Calculated properties

| Crystal | System | Functional | Ionization energy [eV] |
|---|---|---|---|
| CrPO$_{5}$ | isolated sheet | HSE | 9.01 |